Within r2SCAN+D3(BJ), InGaTe3 [R3m, no. 160] is found to have a formation energy of -0.28 eV per atom. delafossite YCuO2 [R-3m, no. 166] ((0001) in-plane biaxial strain of +2%) was studied in HSE06, where its mean electron effective mass equals 0.68 electron masses. Within r2SCAN, RuCo3Si8 [Cmmm, no. 65] is found to have a volume of 13.1 Å³ per atom. Within PBEsol, chalcopyrite CuAlS2 ((001) in-plane biaxial strain of -1%) is found to have a mean electron effective mass of 0.21 electron masses. When unstrained CuAlS2 (I-42d) is measured, the electron mass is 0.12 m_e (single crystal, exciton reflectivity analysis). C7H8Te [P2_1, no. 4] (with the lattice vectors of C7H8Se) was studied in rVV10, where its hole mass (harmonic mean over directions) equals 1.869 m_e. Au3Sn [Fm-3m] was studied in PBEsol (remark: without LO-TO splitting), where its highest zone-center phonon frequency equals 109 cm⁻¹. Sr2Ca2AsBiO [I4mm, no. 107] ((110) in-plane biaxial strain of +3%) was studied in PBE0-1/3, where its onset of strong absorption (10 per μm) equals 3.499 eV, its reflectance at 589 nm equals 20.02 %, its refractive index at 589 nm equals 2.620, its refractive index at 193 nm equals 1.964 and its extinction coefficient at 193 nm equals 1.855. Within PBEsol, MnPt4CoNi3 [Imm2, no. 44] ((001) in-plane biaxial strain of +1%) is found to have a lattice constant a of 3.700 Å, a lattice constant b of 8.052 Å, a lattice constant c of 7.875 Å, a density of 15.15 g/cm³, a mean distance to the nearest neighbour of 2.561 Å and a shortest distance from Ni to its first shell of neighbours of 2.456 Å. Within MACE-MPA-0 (machine-learned potential), KLiSn4Cl10 [I422] (remark: without LO-TO splitting) is found to have a highest zone-center phonon frequency of 252 cm⁻¹. TaW3S4Se4 [Imm2, no. 44] ((010) in-plane biaxial strain of -2.4%) was studied in GFN1-xTB (tight binding), where its density of states within about 0.4 eV of the Fermi level equals 0.456 states/eV per atom. Within PBEsol, Mn3Co2PtNi2 [Fmm2, no. 42] (under biaxial strain of +2.4% in the (001) plane, other dimensions fixed) (remark: doubtful) is found to have a mean distance to the nearest neighbour of 2.514 Å, a shortest distance from Pt to its first shell of neighbours of 2.557 Å and a longest distance from Pt to its first shell of neighbours of 2.594 Å. PbNb6Se16 [Amm2, no. 38] was studied in r2SCAN, where its calculated band gap equals 0.00 eV.